Relaxed structures from a DFT study of these cases:
- an O vacancy with 2 N in place of 2 O beside it near the interface of amorphous SiO2 on amorphous InGaZnO4 (model 2)
- an O vacancy near the interface of amorphous SiO2 on amorphous InGaZnO4 (model 2)

They can include metastable forms and reference structures, such as a clean host or a free molecule. Learned potentials proposed many of the starting structures, and made any amorphous part.

A periodic cell (Ga20In20N2O147Si35Zn20, charge +4), relaxed in r2SCAN:
244
Lattice="11 0 0 0 11 0 0 0 26.7144" pbc="T T T"
In 8.395 5.765 0.048
O 1.482 6.929 0.091
O 3.638 9.079 0.121
Zn 9.021 1.005 0.174
O 7.059 1.338 0.287
Zn 10.648 3.339 0.484
O 7.293 3.869 0.484
O 6.648 6.858 0.658
O 9.921 7.519 0.948
O 6.899 9.412 0.894
O 9.862 10.443 0.942
Ga 2.683 10.505 1.101
Zn 2.941 7.691 1.259
Zn 6.052 0.089 1.359
Zn 2.346 2.613 1.511
Zn 0.127 6.131 1.55
O 9.579 2.318 1.84
O 3.901 6.175 1.786
O 1.51 9.105 1.76
O 0.901 4.186 1.883
In 8.739 8.934 1.914
O 1.715 0.87 2.033
O 4.297 10.875 1.971
O 9.079 5.239 2.125
Zn 10.742 0.555 2.28
In 7.855 3.383 2.502
In 5.725 6.613 2.543
O 3.382 3.34 2.874
In 2.703 5.247 3.224
O 7.566 7.537 3.239
O 0.993 6.72 3.338
O 6.516 2.053 3.363
O 3.52 8.509 3.507
In 10.9 3.413 3.57
O 6.676 5.032 3.621
Ga 1.597 8.547 3.582
O 9.358 9.86 3.677
Ga 4.58 10.056 3.707
O 6.464 10.295 3.661
Zn 4.665 2.382 3.83
Ga 8.451 5.883 3.776
Zn 1.961 0.795 4.094
O 0.134 1.47 4.066
O 9.123 3.988 4.446
O 3.861 0.631 4.463
Zn 7.807 8.983 4.511
Ga 6.978 0.799 4.633
O 4.226 6.106 4.571
O 1.15 10.017 4.615
O 1.483 4.433 4.924
Zn 10.11 0.059 5.007
Ga 5.653 5.084 5.304
O 9.267 6.549 5.351
In 0.358 6.253 5.533
Ga 3.708 7.683 5.471
O 8.534 1.167 5.574
O 4.519 3.503 5.567
O 1.802 7.794 5.595
O 4.725 9.258 5.634
O 6.446 6.747 6.014
Ga 2.716 3.537 6.076
O 6.057 0.852 6.264
O 2.261 1.749 6.259
O 7.919 9.428 6.338
In 8.776 3.124 6.427
O 6.92 4.197 6.402
In 3.994 0.254 6.54
Ga 1.151 9.477 6.468
Ga 7.969 6.102 6.77
Zn 6.16 8.583 6.762
O 10.92 10.908 6.822
Zn 5.886 2.667 7.143
O 10.673 2.881 7.234
O 3.852 7.064 7.284
Zn 7.743 0.341 7.394
Ga 0.77 1.425 7.357
O 0.762 5.786 7.514
O 10.872 8.377 7.486
O 2.658 9.918 7.455
Ga 9.119 8.893 7.626
O 2.925 4.204 7.814
O 8.985 5.025 7.839
Ga 2.522 6 8.006
O 4.571 1.598 8.237
O 7.773 2.2 8.252
O 8.075 7.404 8.263
Zn 10.863 4.374 8.427
O 5.7 9.534 8.5
O 8.46 10.13 8.822
In 3.719 8.57 8.863
O 1.547 1.623 9.025
Zn 3.174 2.704 9.03
N 6.204 4.957 9.15
Ga 0.49 7.974 9.239
N 5.14 5.186 9.264
O 2.162 7.225 9.401
Ga 8.877 5.917 9.533
In 5.014 0.178 9.662
Ga 8.545 2.693 9.865
In 7.02 8.388 9.937
O 9.673 4.224 10.142
O 10.274 6.975 10.093
O 0.304 9.534 10.237
O 5.074 7.646 10.281
O 3.386 10.141 10.279
Zn 9.63 10.549 10.306
O 9.85 1.48 10.405
Ga 0.62 2.01 10.542
O 4.152 3.036 10.771
O 1.284 3.779 10.82
O 7.861 6.615 10.94
O 7.369 3.012 11.254
O 5.99 0.603 11.379
O 8.355 9.368 11.444
Ga 5.658 2.431 11.643
Ga 2.92 4.127 11.646
In 1.794 10.038 11.585
Zn 10.771 4.636 11.825
O 1.218 1.046 11.971
Ga 4.492 7.38 11.992
In 9.54 7.667 12.097
O 3.239 5.863 12.278
O 2.971 8.448 12.594
O 10.931 6.288 12.713
In 6.814 5.717 12.772
In 7.011 10.291 12.783
O 5.586 8.736 12.876
Zn 8.009 2.595 13.105
Zn 1.542 7.16 13.093
O 0.388 9.057 13.156
O 2.85 3.423 13.335
O 5.884 2.568 13.482
O 8.424 0.747 13.62
O 10.748 3.489 13.553
O 8.382 4.401 13.699
O 8.168 7.194 13.741
In 1.307 2.022 13.797
In 4.085 9.712 13.982
O 2.242 10.775 14.038
O 5.66 0.047 14.31
In 3.367 5.102 14.39
Si 0.891 9.915 14.443
O 5.082 6.244 14.549
Si 9.671 4.07 14.662
O 8.581 9.471 14.695
O 10.767 0.057 14.776
Si 5.576 1.613 14.774
Si 9.134 10.987 14.9
O 2.091 6.619 15.079
Si 8.094 7.97 15.154
O 4.082 1.754 15.342
O 9.182 2.786 15.541
O 1.604 2.678 15.675
O 6.568 8.104 15.721
O 3.943 8.375 15.7
O 1.307 9.016 15.724
O 10.127 5.176 15.75
Si 5.219 7.253 15.794
O 6.663 2.018 15.877
Si 2.359 7.846 16.103
Si 3.064 2.598 16.275
O 3.775 4.14 16.323
O 8.688 0.466 16.371
O 8.98 7.387 16.355
Si 8.156 1.991 16.51
Si 9.52 6.003 17.028
O 4.974 6.396 17.135
Si 4.665 4.856 17.551
O 3.043 1.997 17.734
O 6.018 4.048 17.736
O 2.427 7.588 17.662
O 8.32 5.196 17.757
O 8.132 2.579 17.996
O 10.599 6.366 18.161
Si 7.476 3.998 18.45
O 0.65 0.878 18.46
O 3.753 4.769 18.843
Si 1.923 1.841 18.883
O 1.353 3.279 19.324
Si 2.557 7.963 19.252
O 9.804 9.84 19.273
O 2.963 9.509 19.452
Si 10.787 0.106 19.616
Si 10.84 6.634 19.758
O 1.143 7.571 19.897
O 2.814 1.137 20.033
O 7.331 4.064 20.041
O 3.672 7.078 19.991
Si 3.788 5.502 20.298
O 9.866 1.187 20.421
O 0.033 5.207 20.51
O 9.655 7.487 20.454
Si 2.508 10.636 20.54
Si 9.245 9.041 20.618
O 0.912 10.529 20.641
Si 1.188 4.085 20.719
O 5.192 5.289 21.006
O 7.658 9.074 20.972
O 2.558 4.864 21.118
Si 6.534 4.5 21.393
O 0.908 2.954 21.845
Si 9.329 0.621 21.852
O 9.777 10.015 21.864
O 7.708 0.55 21.96
O 3.165 10.473 21.973
O 7.466 5.491 22.221
Si 7.205 10.004 22.245
O 6.072 3.21 22.256
O 5.622 9.797 22.341
O 9.986 1.539 23.012
Si 4.386 10.586 22.988
Si 0.423 2.266 23.209
O 4.914 1.07 23.319
O 9.721 4.997 23.438
O 8.9 7.403 23.369
Si 8.347 5.88 23.502
Si 5.449 2.557 23.574
O 7.831 9.712 23.729
O 1.37 1.167 23.98
O 4.11 3.33 24.156
O 0.484 3.419 24.346
O 3.837 9.911 24.348
O 1.029 5.96 24.419
Si 8.897 8.671 24.363
Si 10.841 4.87 24.556
O 6.57 2.632 24.769
O 10.333 9.216 24.809
O 7.605 5.601 24.886
O 3.252 7.317 24.898
Si 4.048 8.669 25.324
O 5.628 8.351 25.366
Si 2.197 6.248 25.492
Si 1.254 1.166 25.599
Si 3.587 3.405 25.669
O 8.192 8.161 25.775
O 2.918 4.846 25.951
O 10.278 4.894 26.118
O 10.824 1.665 26.213
O 2.428 2.285 26.181
O 1.626 10.721 26.235
Si 6.44 2.752 26.375
Si 6.747 8.234 26.485
In 0.185 8.973 26.636
O 4.83 2.999 26.67

A periodic cell (Ga20In20N2O147Si35Zn20, charge +6), relaxed in HSE06:
244
Lattice="11 0 0 0 11 0 0 0 26.7144" pbc="T T T"
In 8.399 5.691 0.042
Zn 8.983 0.956 0.124
O 1.5 6.902 0.066
O 3.638 9.079 0.07
O 7.014 1.302 0.247
Zn 10.634 3.321 0.446
O 7.247 3.834 0.498
O 6.702 6.829 0.595
O 9.922 7.508 0.941
O 6.9 9.35 0.909
O 9.834 10.424 0.96
Ga 2.668 10.491 1.065
Zn 5.965 0.001 1.202
Zn 2.939 7.69 1.202
Zn 2.357 2.647 1.495
Zn 0.151 6.13 1.506
O 1.505 9.094 1.73
O 9.546 2.31 1.792
O 0.861 4.192 1.879
O 3.906 6.236 1.879
In 8.745 8.894 1.94
O 1.737 0.885 1.999
O 4.277 10.806 1.968
O 8.999 5.196 2.144
Zn 10.77 0.629 2.16
In 5.797 6.56 2.431
In 7.822 3.326 2.493
O 3.327 3.371 2.917
O 7.548 7.478 3.246
In 2.672 5.28 3.26
O 6.482 2.047 3.408
O 0.962 6.735 3.362
In 10.854 3.41 3.534
O 6.583 5.023 3.65
O 3.426 8.512 3.606
Ga 1.525 8.571 3.553
O 9.325 9.704 3.743
Ga 4.519 10.037 3.721
Zn 4.626 2.392 3.833
Ga 8.385 5.818 3.804
O 6.391 10.218 3.757
Zn 1.911 0.774 4.05
O 0.089 1.464 4.008
O 9.063 3.906 4.418
O 3.808 0.629 4.459
Zn 7.746 8.919 4.547
Ga 6.891 0.752 4.644
O 1.101 10.015 4.621
O 4.023 6.046 4.745
Zn 10.077 0.031 4.936
O 1.388 4.435 4.939
Ga 5.556 5.095 5.31
O 9.179 6.415 5.427
In 0.291 6.243 5.516
Ga 3.568 7.7 5.495
O 8.463 1.078 5.574
O 4.481 3.486 5.619
O 1.658 7.813 5.697
O 4.599 9.262 5.721
Ga 2.663 3.568 6.06
O 6.344 6.706 6.094
O 5.984 0.844 6.287
O 2.212 1.787 6.287
In 8.696 3.026 6.358
O 6.903 4.184 6.378
O 7.813 9.341 6.401
In 3.912 0.262 6.526
Ga 1.059 9.499 6.495
Ga 7.842 5.982 6.817
Zn 6.038 8.55 6.785
O 10.866 10.945 6.798
Zn 5.824 2.655 7.128
O 10.554 2.884 7.244
Ga 0.702 1.458 7.337
O 3.715 7.101 7.343
Zn 7.663 0.295 7.39
O 2.552 9.982 7.507
O 0.617 5.866 7.558
O 10.761 8.476 7.652
Ga 8.972 8.809 7.7
O 2.791 4.239 7.811
O 8.803 4.996 8.005
Ga 2.389 6.027 8.024
O 4.49 1.585 8.258
O 7.722 2.17 8.263
Zn 10.691 4.421 8.363
O 7.922 7.358 8.404
O 5.59 9.553 8.558
In 3.583 8.605 8.828
O 8.348 10.098 8.87
O 1.454 1.653 9.037
Zn 3.094 2.717 8.976
N 5.999 4.93 9.151
N 4.951 5.177 9.309
Ga 0.343 7.888 9.312
O 2.042 7.236 9.469
In 4.881 0.179 9.673
Ga 8.673 5.861 9.669
Ga 8.508 2.698 9.845
In 6.901 8.406 9.956
O 9.629 4.221 10.225
O 10.028 6.988 10.178
O 4.97 7.655 10.238
Zn 9.553 10.587 10.261
O 9.811 1.492 10.422
O 3.297 10.102 10.364
Ga 0.569 2.077 10.555
O 0.093 9.347 10.573
O 4.148 2.97 10.786
O 1.315 3.817 10.877
O 7.513 6.436 11.058
O 7.346 2.99 11.279
O 5.933 0.542 11.376
O 8.261 9.316 11.465
Ga 5.652 2.362 11.638
Ga 2.984 4.139 11.625
In 1.715 10.103 11.648
Zn 10.804 4.736 11.799
Ga 4.281 7.556 11.873
O 1.144 1.102 12.001
In 9.82 7.974 12.088
O 3.668 5.791 12.264
O 0.016 6.392 12.656
O 2.863 8.464 12.656
O 5.541 8.691 12.832
In 7.007 10.299 12.776
In 7.183 5.922 12.997
Zn 8.03 2.561 13.091
O 2.85 3.519 13.335
O 0.377 9.094 13.338
Zn 1.472 7.246 13.4
O 5.886 2.565 13.482
O 10.688 3.551 13.538
O 8.485 0.724 13.631
In 1.294 2.143 13.773
O 8.308 4.395 13.789
O 8.472 7.301 13.78
In 4.104 9.745 13.962
O 2.298 10.807 13.988
O 5.704 0.034 14.29
In 3.596 5.115 14.346
O 5.499 6.176 14.34
Si 0.987 9.991 14.549
Si 9.661 4.072 14.702
Si 5.599 1.6 14.775
O 8.797 9.508 14.766
Si 9.233 0.048 14.942
O 10.877 0.142 14.881
O 2.304 6.592 15.113
Si 8.338 8.036 15.226
O 4.095 1.698 15.311
O 9.174 2.763 15.517
O 1.653 2.7 15.649
Si 5.464 7.218 15.631
O 4.159 8.289 15.552
O 6.77 8.112 15.653
O 1.562 9.033 15.726
O 10.132 5.173 15.766
O 6.67 2.011 15.884
Si 2.598 7.845 16.122
Si 3.113 2.598 16.238
O 3.921 4.106 16.225
O 8.712 0.483 16.394
O 9.14 7.406 16.438
Si 8.16 1.993 16.532
O 5.128 6.303 16.886
Si 9.598 5.981 17.098
Si 4.748 4.842 17.498
O 3.098 2.075 17.716
O 2.705 7.636 17.665
O 6.067 4.044 17.84
O 8.357 5.209 17.776
O 8.183 2.596 17.996
O 10.714 6.279 18.191
O 0.729 0.897 18.406
Si 7.55 4.001 18.508
O 3.74 4.926 18.704
Si 1.974 1.872 18.864
O 9.882 9.854 19.202
O 1.391 3.295 19.322
Si 2.707 8.002 19.276
O 3.096 9.545 19.458
Si 10.863 0.115 19.56
Si 10.963 6.647 19.773
O 1.258 7.597 19.808
O 2.885 1.169 19.99
O 7.499 4.024 20.095
O 3.779 7.108 20.055
Si 3.872 5.513 20.234
O 9.942 1.203 20.345
O 9.771 7.519 20.413
Si 2.587 10.676 20.517
O 0.169 5.254 20.569
Si 9.322 9.064 20.553
O 0.994 10.535 20.569
Si 1.285 4.09 20.73
O 5.312 5.217 20.806
O 7.734 9.079 20.889
O 2.692 4.826 21.071
Si 6.604 4.476 21.384
O 7.759 0.557 21.846
Si 9.377 0.642 21.767
O 9.843 10.046 21.785
O 0.999 2.974 21.858
O 3.214 10.54 21.96
O 6.082 3.216 22.246
O 7.446 5.514 22.239
O 5.675 9.812 22.246
Si 7.259 10.016 22.15
O 10.012 1.563 22.93
Si 4.458 10.582 22.95
Si 0.443 2.271 23.185
O 5.004 1.043 23.334
O 8.92 7.417 23.343
O 9.714 5.006 23.43
Si 8.355 5.906 23.498
Si 5.469 2.552 23.561
O 7.882 9.741 23.637
O 1.363 1.165 23.968
O 4.105 3.289 24.127
O 0.452 3.403 24.34
Si 8.921 8.702 24.31
O 3.899 9.873 24.286
O 1.038 5.936 24.398
Si 10.836 4.864 24.538
O 6.577 2.671 24.762
O 10.357 9.235 24.772
O 7.625 5.646 24.888
O 3.263 7.298 24.871
Si 4.066 8.648 25.282
O 5.641 8.325 25.359
Si 2.21 6.229 25.46
Si 1.241 1.16 25.58
Si 3.576 3.383 25.631
O 8.219 8.239 25.733
O 2.943 4.837 25.921
O 10.282 4.891 26.106
O 10.81 1.633 26.21
O 2.402 2.292 26.164
O 1.613 10.717 26.218
Si 6.411 2.73 26.361
Si 6.788 8.217 26.443
O 4.801 2.962 26.648
In 0.144 8.976 26.61

A periodic cell (Ga20In20N2O147Si35Zn20, charge +5, net moment 1 μB), relaxed in HSE06:
244
Lattice="11 0 0 0 11 0 0 0 26.7144" pbc="T T T"
In 8.395 5.691 0.026
Zn 9.007 0.972 0.142
O 1.516 6.904 0.07
O 3.654 9.077 0.081
O 7.035 1.296 0.252
Zn 10.645 3.326 0.463
O 7.274 3.824 0.483
O 6.692 6.823 0.601
O 9.953 7.524 0.948
O 6.928 9.354 0.895
O 9.862 10.429 0.946
Ga 2.688 10.493 1.076
Zn 6.005 0.005 1.242
Zn 2.957 7.69 1.216
Zn 2.364 2.64 1.502
Zn 0.163 6.13 1.515
O 1.53 9.095 1.738
O 9.559 2.302 1.798
O 0.878 4.179 1.879
O 3.929 6.224 1.854
In 8.77 8.908 1.93
O 1.749 0.88 2.005
O 4.298 10.822 1.966
O 9.025 5.211 2.115
Zn 10.779 0.612 2.192
In 7.852 3.344 2.494
In 5.8 6.577 2.46
O 3.37 3.372 2.89
O 7.572 7.502 3.229
In 2.715 5.275 3.258
O 1.004 6.725 3.345
O 6.513 2.063 3.402
In 10.9 3.415 3.562
O 6.636 5.032 3.635
O 3.486 8.516 3.574
Ga 1.581 8.56 3.564
O 9.345 9.77 3.713
Ga 4.561 10.05 3.72
O 6.435 10.257 3.719
Zn 4.656 2.398 3.833
Ga 8.428 5.843 3.778
O 0.123 1.469 4.016
Zn 1.944 0.775 4.061
O 9.106 3.939 4.415
O 3.844 0.636 4.458
Zn 7.78 8.947 4.526
Ga 6.939 0.777 4.642
O 1.134 10.015 4.609
O 4.114 6.07 4.69
O 1.448 4.434 4.926
Zn 10.102 0.051 4.959
Ga 5.615 5.1 5.308
O 9.238 6.468 5.374
In 0.34 6.255 5.511
Ga 3.646 7.703 5.486
O 8.504 1.128 5.574
O 4.517 3.498 5.599
O 1.736 7.811 5.642
O 4.669 9.271 5.687
O 6.407 6.737 6.045
Ga 2.706 3.564 6.071
O 6.027 0.853 6.28
O 2.252 1.781 6.275
In 8.742 3.081 6.384
O 6.927 4.206 6.389
O 7.872 9.381 6.369
In 3.958 0.268 6.529
Ga 1.113 9.496 6.476
Ga 7.914 6.048 6.783
Zn 6.106 8.577 6.78
O 10.914 10.942 6.795
Zn 5.866 2.663 7.132
O 10.619 2.887 7.221
Ga 0.749 1.454 7.344
O 3.791 7.099 7.319
Zn 7.723 0.331 7.391
O 0.707 5.82 7.507
O 2.616 9.958 7.477
O 10.82 8.436 7.557
Ga 9.047 8.854 7.665
O 2.879 4.239 7.811
O 8.912 5.026 7.91
Ga 2.458 6.028 8.006
O 4.537 1.586 8.255
O 7.768 2.202 8.253
O 7.994 7.383 8.331
Zn 10.786 4.402 8.374
O 5.646 9.53 8.555
In 3.654 8.588 8.844
O 8.413 10.124 8.838
O 1.506 1.673 9.027
Zn 3.152 2.729 9.004
N 6.156 4.966 9.194
N 5.094 5.182 9.29
Ga 0.429 7.985 9.277
O 2.1 7.247 9.421
Ga 8.803 5.902 9.583
In 4.925 0.168 9.671
Ga 8.546 2.705 9.854
In 6.954 8.38 9.947
O 10.162 7.019 10.108
O 9.666 4.236 10.174
O 5.023 7.639 10.289
O 3.34 10.096 10.338
Zn 9.584 10.579 10.288
O 9.848 1.501 10.426
O 0.215 9.499 10.356
Ga 0.613 2.054 10.557
O 4.159 3.033 10.778
O 1.31 3.809 10.873
O 7.783 6.57 11.035
O 7.372 2.984 11.264
O 5.943 0.579 11.367
O 8.264 9.349 11.45
Ga 5.661 2.405 11.628
Ga 2.966 4.161 11.643
In 1.727 10.08 11.617
Zn 10.791 4.673 11.837
Ga 4.302 7.547 11.929
O 1.22 1.09 11.989
In 9.516 7.719 12.073
O 3.463 5.861 12.27
O 10.901 6.348 12.693
O 2.853 8.495 12.654
In 6.955 10.292 12.778
In 6.974 5.709 12.905
O 5.489 8.743 12.874
Zn 8.018 2.548 13.104
O 2.857 3.508 13.345
Zn 1.392 7.281 13.3
O 0.354 9.109 13.255
O 5.884 2.564 13.466
O 8.412 0.698 13.63
O 10.743 3.501 13.563
In 1.34 2.09 13.791
O 8.374 4.346 13.772
O 8.206 7.202 13.776
In 4.047 9.756 14.02
O 2.236 10.826 14.071
O 5.644 0.055 14.303
In 3.457 5.157 14.373
O 5.239 6.239 14.486
Si 0.899 9.974 14.516
Si 9.689 4.024 14.709
O 8.661 9.445 14.721
Si 5.578 1.624 14.768
O 10.769 0.094 14.857
Si 9.137 10.978 14.927
O 2.151 6.635 15.092
Si 8.159 7.975 15.2
O 4.086 1.772 15.326
O 9.21 2.724 15.557
O 1.624 2.702 15.669
O 6.628 8.129 15.733
O 4.006 8.353 15.66
O 1.389 9.037 15.746
O 10.141 5.138 15.777
Si 5.3 7.255 15.752
O 6.67 2.032 15.858
Si 2.431 7.86 16.127
Si 3.082 2.628 16.266
O 3.815 4.162 16.291
O 8.635 0.431 16.384
O 9.025 7.353 16.381
Si 8.147 1.966 16.523
Si 9.555 5.969 17.063
O 5.016 6.383 17.061
Si 4.694 4.864 17.537
O 3.073 2.043 17.725
O 6.041 4.057 17.743
O 2.515 7.593 17.671
O 8.35 5.172 17.779
O 8.127 2.561 17.998
O 10.649 6.331 18.17
O 0.696 0.89 18.437
Si 7.493 3.982 18.466
O 3.771 4.821 18.814
Si 1.957 1.855 18.876
O 9.852 9.85 19.229
O 1.382 3.283 19.333
Si 2.612 7.973 19.268
O 3.012 9.517 19.44
Si 10.83 0.113 19.588
Si 10.889 6.635 19.763
O 1.19 7.572 19.875
O 2.861 1.142 20.004
O 3.718 7.091 20.017
O 7.359 4.034 20.05
Si 3.825 5.511 20.294
O 9.904 1.193 20.38
O 9.701 7.503 20.422
O 0.083 5.219 20.527
Si 2.55 10.647 20.519
Si 9.284 9.055 20.57
O 0.955 10.539 20.608
Si 1.228 4.089 20.728
O 7.698 9.083 20.913
O 5.231 5.275 20.977
O 2.604 4.862 21.109
Si 6.557 4.483 21.393
Si 9.357 0.628 21.805
O 9.81 10.027 21.812
O 7.739 0.55 21.905
O 0.948 2.967 21.855
O 3.201 10.483 21.95
O 7.487 5.476 22.213
Si 7.244 10.004 22.192
O 6.081 3.201 22.25
O 5.663 9.794 22.291
O 10.004 1.541 22.968
Si 4.43 10.569 22.955
Si 0.434 2.262 23.197
O 4.954 1.045 23.311
O 8.918 7.399 23.338
O 9.742 5.002 23.428
Si 8.37 5.88 23.484
Si 5.46 2.538 23.56
O 7.874 9.714 23.673
O 1.371 1.163 23.972
O 4.114 3.296 24.135
O 0.468 3.399 24.348
Si 8.927 8.671 24.321
O 3.879 9.878 24.303
O 1.059 5.93 24.407
Si 10.855 4.862 24.546
O 6.574 2.627 24.758
O 10.363 9.203 24.78
O 7.629 5.606 24.866
O 3.283 7.295 24.879
Si 4.076 8.65 25.292
O 5.654 8.338 25.357
Si 2.228 6.228 25.47
Si 1.258 1.162 25.586
Si 3.593 3.384 25.643
O 8.228 8.18 25.738
O 2.958 4.835 25.934
O 10.29 4.893 26.107
O 10.83 1.642 26.213
O 2.422 2.288 26.167
O 1.631 10.718 26.222
Si 6.428 2.716 26.359
Si 6.794 8.209 26.448
In 0.173 8.977 26.616
O 4.822 2.962 26.651

A periodic cell (Ga20In20N2O147Si35Zn20, charge +4), relaxed in HSE06:
244
Lattice="11 0 0 0 11 0 0 0 26.7144" pbc="T T T"
In 8.38 5.689 0.016
O 1.52 6.905 0.072
O 3.652 9.075 0.087
Zn 9.012 0.984 0.155
O 7.038 1.293 0.261
Zn 10.639 3.328 0.476
O 7.281 3.82 0.475
O 6.683 6.826 0.614
O 6.939 9.365 0.886
O 9.873 10.434 0.928
O 9.97 7.537 0.952
Ga 2.691 10.498 1.084
Zn 2.958 7.692 1.228
Zn 6.037 0.017 1.311
Zn 2.351 2.635 1.509
Zn 0.161 6.129 1.521
O 1.535 9.097 1.741
O 9.551 2.294 1.798
O 3.936 6.217 1.834
O 0.874 4.17 1.878
In 8.78 8.919 1.916
O 1.74 0.877 2.01
O 4.3 10.834 1.967
O 9.037 5.227 2.093
Zn 10.763 0.592 2.223
In 7.864 3.361 2.498
In 5.789 6.596 2.49
O 3.384 3.377 2.869
O 7.582 7.527 3.22
In 2.739 5.277 3.258
O 1.025 6.718 3.33
O 6.515 2.079 3.388
O 3.511 8.522 3.549
In 10.926 3.424 3.586
O 6.665 5.042 3.622
Ga 1.606 8.553 3.571
O 9.344 9.843 3.675
Ga 4.573 10.06 3.723
O 6.449 10.3 3.675
Zn 4.657 2.407 3.836
Ga 8.448 5.865 3.76
O 0.135 1.476 4.023
Zn 1.953 0.775 4.072
O 9.126 3.969 4.407
O 3.854 0.642 4.461
Zn 7.792 8.985 4.501
Ga 6.956 0.805 4.637
O 4.176 6.098 4.644
O 1.137 10.012 4.6
O 1.477 4.44 4.92
Zn 10.103 0.073 4.978
Ga 5.646 5.103 5.307
O 9.272 6.51 5.335
In 0.363 6.264 5.515
Ga 3.689 7.708 5.489
O 8.519 1.173 5.562
O 4.519 3.516 5.577
O 1.776 7.81 5.606
O 4.717 9.275 5.655
O 6.44 6.755 6.012
Ga 2.72 3.561 6.084
O 6.044 0.863 6.27
O 2.266 1.778 6.266
O 7.907 9.422 6.335
In 8.761 3.127 6.399
O 6.927 4.205 6.386
In 3.98 0.277 6.537
Ga 1.138 9.497 6.466
Ga 7.961 6.114 6.761
Zn 6.149 8.598 6.782
O 10.935 10.944 6.79
Zn 5.891 2.671 7.15
O 10.655 2.9 7.188
Ga 0.766 1.457 7.348
O 3.823 7.1 7.307
Zn 7.757 0.362 7.388
O 2.654 9.938 7.442
O 0.747 5.797 7.486
O 10.853 8.426 7.513
Ga 9.089 8.9 7.641
O 2.912 4.236 7.816
O 8.96 5.048 7.845
Ga 2.491 6.028 8.003
O 7.794 2.224 8.241
O 4.564 1.593 8.256
O 8.035 7.421 8.26
Zn 10.83 4.387 8.386
O 5.681 9.521 8.549
O 8.463 10.164 8.809
In 3.683 8.582 8.874
O 1.523 1.69 9.019
Zn 3.177 2.732 9.033
N 6.182 4.964 9.156
N 5.124 5.196 9.265
Ga 0.457 8.013 9.262
O 2.119 7.249 9.392
Ga 8.861 5.917 9.532
In 4.969 0.166 9.675
Ga 8.566 2.695 9.861
In 6.967 8.347 9.949
O 9.683 4.234 10.132
O 10.214 7.024 10.082
O 5.02 7.652 10.315
O 0.281 9.556 10.277
O 3.336 10.143 10.278
Zn 9.6 10.555 10.315
O 9.868 1.49 10.421
Ga 0.634 2.023 10.568
O 4.152 3.063 10.789
O 1.299 3.783 10.883
O 7.819 6.593 10.924
O 7.384 2.952 11.249
O 5.934 0.597 11.384
O 8.281 9.349 11.437
Ga 5.659 2.435 11.641
In 1.766 10.052 11.613
Ga 2.94 4.159 11.679
Zn 10.78 4.646 11.852
O 1.25 1.063 11.994
Ga 4.415 7.435 12.014
In 9.433 7.626 12.085
O 3.238 5.899 12.307
O 2.931 8.498 12.634
O 10.891 6.332 12.684
In 6.766 5.639 12.805
In 6.961 10.292 12.782
O 5.532 8.751 12.904
Zn 8.009 2.564 13.113
Zn 1.459 7.237 13.172
O 0.411 9.101 13.213
O 2.866 3.472 13.371
O 5.897 2.544 13.477
O 8.399 0.699 13.633
O 10.773 3.486 13.578
O 8.402 4.352 13.733
In 1.347 2.052 13.811
O 8.123 7.173 13.753
In 4.057 9.732 14.032
O 2.242 10.823 14.112
O 5.636 0.05 14.325
In 3.35 5.151 14.418
Si 0.895 9.959 14.498
O 5.05 6.281 14.588
Si 9.685 4.026 14.691
O 8.595 9.433 14.714
O 10.744 0.067 14.817
Si 5.582 1.616 14.78
Si 9.116 10.954 14.917
O 2.074 6.665 15.096
Si 8.083 7.945 15.167
O 4.1 1.798 15.355
O 9.213 2.735 15.567
O 1.621 2.687 15.692
O 3.937 8.402 15.742
O 10.136 5.136 15.774
Si 5.211 7.277 15.832
O 6.568 8.11 15.754
O 1.313 9.054 15.776
O 6.678 2.014 15.869
Si 2.355 7.875 16.135
Si 3.078 2.625 16.291
O 8.654 0.428 16.385
O 3.758 4.177 16.35
O 8.967 7.339 16.355
Si 8.159 1.962 16.521
Si 9.531 5.976 17.039
O 4.973 6.418 17.169
Si 4.681 4.872 17.562
O 3.069 2.007 17.741
O 6.042 4.067 17.678
O 2.429 7.572 17.681
O 8.356 5.168 17.796
O 8.117 2.556 18.002
O 10.619 6.364 18.153
Si 7.471 3.981 18.441
O 0.68 0.879 18.456
Si 1.95 1.839 18.885
O 3.824 4.753 18.886
O 9.834 9.841 19.245
O 1.381 3.273 19.333
Si 2.568 7.953 19.266
O 2.978 9.496 19.447
Si 10.813 0.103 19.602
Si 10.855 6.628 19.748
O 1.157 7.56 19.908
O 2.841 1.125 20.026
O 7.272 4.045 20.023
O 3.684 7.072 20.005
Si 3.808 5.503 20.329
O 9.886 1.181 20.398
O 9.669 7.489 20.427
O 0.046 5.2 20.496
Si 2.528 10.627 20.528
Si 9.264 9.042 20.581
O 0.933 10.527 20.629
Si 1.201 4.085 20.719
O 7.679 9.078 20.928
O 2.563 4.868 21.124
O 5.189 5.307 21.082
Si 6.528 4.486 21.396
Si 9.346 0.615 21.823
O 0.916 2.961 21.848
O 9.791 10.012 21.828
O 7.729 0.541 21.932
O 3.189 10.455 21.956
O 7.507 5.451 22.195
Si 7.235 9.995 22.212
O 6.076 3.19 22.251
O 5.654 9.787 22.31
O 9.998 1.528 22.985
Si 4.415 10.563 22.961
Si 0.427 2.259 23.199
O 4.932 1.044 23.305
O 8.907 7.389 23.335
O 9.752 5.001 23.426
Si 8.37 5.865 23.476
Si 5.454 2.531 23.562
O 7.864 9.698 23.692
O 1.371 1.163 23.971
O 4.115 3.296 24.14
O 0.474 3.4 24.345
Si 8.922 8.653 24.329
O 3.871 9.877 24.314
O 1.063 5.93 24.411
Si 10.859 4.861 24.549
O 6.569 2.607 24.759
O 10.36 9.18 24.783
O 7.623 5.584 24.852
O 3.286 7.293 24.881
Si 4.076 8.649 25.302
O 5.654 8.339 25.362
Si 2.232 6.228 25.476
Si 1.259 1.166 25.588
Si 3.596 3.383 25.649
O 8.224 8.146 25.742
O 2.961 4.835 25.936
O 10.284 4.891 26.104
O 10.832 1.652 26.207
O 2.426 2.287 26.167
O 1.635 10.721 26.222
Si 6.431 2.707 26.363
Si 6.79 8.208 26.458
In 0.187 8.981 26.618
O 4.827 2.963 26.653
